First-principles data

| Formula | Space group | Method | Result |
|---|---|---|---|
| Co1 Rh1 S4 | P21/c | r2SCAN | cobalt 3d density of states at the Fermi energy per eV per cobalt atom 0.16; rhodium 4d density of states at the Fermi energy per eV per rhodium atom 0.53; sulfur 3p density of states at the Fermi energy per eV per sulfur atom 0.14 |
| C8 Cl5 La8 | P21/c | r2SCAN | lanthanum 5d density of states at the Fermi energy per eV per lanthanum atom 0.44; lanthanum 4f density of states at the Fermi energy per eV per lanthanum atom 0.11; carbon 2p density of states at the Fermi energy per eV per carbon atom 0.24; chlorine 3p density of states at the Fermi energy per eV per chlorine atom 0.018 |